formula; space group; theory; result
CoTh2Si3; P6/mmm; r2SCAN meta-GGA; bulk modulus 128 GPa
Ga2AlN3; Cmc21; r2SCAN+rVV10; formation energy -1.0 eV per atom